| Compound | Space group | System | Functional | Maximum dynamically screened moment of a d shell in the paramagnetic state [μB] | Instantaneous d-shell moment (maximum over sites) [μB] |
|---|---|---|---|---|---|
| cubic Nb3Sn | - | point defect Na_{Sn}, 25% Na doping | PBEsol+DMFT | 0.170 | 1.759 |
| ZrVO4 | No. 12 | - | PBEsol+DMFT | 1.002 | 1.566 |